monoclinic Gd₂OS₂ (space group P2₁/c, No. 14), (010)-oriented surface, 10.4 Å thick film / PBEsol / magnetic moment per atom: 2.8 μB per atom
tetragonal TiMo₅Al₂ (space group P4̄m2, No. 115), Zn substituting for Al (ZnAl), 12.5% Zn substitution / r2SCAN / DOS within ~0.4 eV of E_F: 0.657 states/eV per atom